{"formula": "SnZnMn6", "sg": "Pm, #6", "case": "pressurized to 2 GPa", "xc": "GGA-PBEsol", "cell volume per atom [Å^3/atom]": 13}
{"formula": "osmium trioxide", "sg": "P6/mmm, #191", "xc": "r²SCAN", "cell volume per atom [Å^3/atom]": 10}
{"formula": "Mn3Co4Al", "sg": "Cmmm", "case": "Cmmm order with 42% unlike pairs", "xc": "GGA-PBEsol", "cell volume per atom [Å^3/atom]": 11}
{"formula": "ScCuHf2N4", "sg": "Cmcm", "xc": "GGA-PBEsol", "cell volume per atom [Å^3/atom]": 11}
{"formula": "AlGaPd2Cd4", "sg": "P-6m2, #187", "case": "(0001)-plane biaxial strain: -1.2%", "xc": "SevenNet-l3i5 (machine-learned potential)", "cell volume per atom [Å^3/atom]": 19}
{"formula": "CdSbO2Cl", "sg": "C2/m, #12", "xc": "GGA-PBEsol", "cell volume per atom [Å^3/atom]": 17}
{"formula": "IrMnSc", "sg": "Imma, #74", "xc": "GGA-PBEsol", "cell volume per atom [Å^3/atom]": 15}
{"formula": "BiInCsH", "sg": "P3m1, #156", "case": "(0001)-plane biaxial strain: +2%", "xc": "GGA-PBEsol", "cell volume per atom [Å^3/atom]": 33}